CCSD(T)//ωB97X-D3(BJ) run on the gas-phase dissociative electron attachment e⁻ + WO2H → WO2⁻ + H (remark: not checked against measurements; some of this molecule's thresholds have a large triples correction; spin-contaminated) finished: 0 K thermochemical threshold energy = 1.17 eV
r²SCAN-D4//ωB97X-D3(BJ) run on gas-phase dissociative ionization e⁻ + (CF3)2C=CH2 → CF3CCH2 + CF3⁺ + 2 e⁻, parent molecule: hexafluoroisobutene finished: 0 K thermochemical threshold energy = 13.28 eV
ωB97M-V//ωB97X-D3(BJ) run on gas-phase dissociative electron attachment e⁻ + GeH2Me → GeHMe⁻ + H (remark: not checked against measurements) finished: 0 K thermochemical threshold energy = 1.60 eV
B2GP-PLYP-D3(BJ)//ωB97X-D3(BJ) run on gas-phase dissociative ionization e⁻ + Si(allyl)Me3 → Si(allyl)Me2⁺ + CH3 + 2 e⁻ (remark: not checked against measurements) finished: 0 K thermochemical threshold energy = 9.69 eV
r²SCAN-D4//ωB97X-D3(BJ) run on the gas-phase dissociative ionization e⁻ + GeFI → GeI⁺ + F + 2 e⁻ (remark: not checked against measurements) finished: 0 K thermochemical threshold energy = 12.57 eV
CCSD(T)//ωB97X-D3(BJ) run on the gas-phase ion-pair formation e⁻ + BF3(SMe2) → BF3⁻ + Me2S⁺ + e⁻ (remark: not checked against measurements) finished: 0 K thermochemical threshold energy = 9.66 eV
r²SCAN-D4//ωB97X-D3(BJ) run on dissociative electron attachment to gas-phase InH2(NiPr2) yielding InH(NiPr2)⁻ + H (remark: not checked against measurements) finished: 0 K thermochemical threshold energy = 1.28 eV
r²SCAN-D4//ωB97X-D3(BJ) run on the gas-phase dissociative ionization e⁻ + InBr3(NHMe2) → InBr3⁺ + HNMe2 + 2 e⁻ (remark: not checked against measurements) finished: 0 K thermochemical threshold energy = 11.42 eV